Calculations on Ga2LaSiGe in P3m1 with DFT-r2SCAN yield a density of states N(E) averaged over approximately E_F ± 0.4 eV of 0.322 states/eV per atom and a mixing enthalpy with respect to P-3m1 LaGa2Ge2 and P-3m1 LaGa2Si2 of -0.864 meV per atom.

With AM05, we obtain for a neutral Al antisite on the Ag site (Al_Ag) in TiCoAgAl intermetallic in P4mm (32 atoms/cell) a density of states N(E) averaged over approximately E_F ± 0.4 eV of 0.882 states/eV per atom, a total magnetization of the cell of 0.001 μ_B and a highest spin moment of any atom of 0.000 μ_B.

Calculations on Ag2Cu7 in P-31m with r²SCAN+D4+SOC yield a density of states N(E) averaged over approximately E_F ± 0.4 eV of 0.292 states/eV per atom.

With HSE06+D3(BJ), we obtain for a Sb substitutional on Ti (Sb_Ti) in ordered Hf0.5Ti0.5Se1.5Te0.5 in P2_1/m (1 in every 4 substituted) (remark: doubtful: the average over energy may be far from the value at the Fermi level itself, and can even change the other way) a density of states N(E) averaged over approximately E_F ± 0.4 eV of 0.145 states/eV per atom.

With HISS, we obtain for a Nb substitutional on vanadium (Nb_V) (site 1 of 2) in V3Cr5 intermetallic in Cmmm (1 in every 12 substituted) (remark: doubtful: it relaxed to a cell whose proportions differ from the given one's by over 8%) a density of states N(E) averaged over approximately E_F ± 0.4 eV of 0.496 states/eV per atom.

With DFT-PBEsol, we obtain for Hf6ReW2Pt3 intermetallic in Cmmm a density of states N(E) averaged over approximately E_F ± 0.4 eV of 0.608 states/eV per atom, a Hill-averaged shear modulus G_H of 71.71 GPa, an E_Hill of 192.1 GPa, a frequency of the highest optical mode at Γ in the computed cell of 184.9 cm-1, a mixing enthalpy with respect to P4/mmm Hf2RePt and P4/mmm Hf2WPt of 1.613 meV per atom and a ν_H of 0.340.

Calculations on a neutral Sb vacancy defect (Vac_Sb) in nickel gallium antimonide Ni5Ga2Sb in I4/mmm (32 atoms/cell) with DFT-PBEsol yield a density of states N(E) averaged over approximately E_F ± 0.4 eV of 0.690 states/eV per atom.

With rMS-RPBEl, we obtain for Ca2PtGe2 in C2/m a density of states N(E) averaged over approximately E_F ± 0.4 eV of 0.407 states/eV per atom.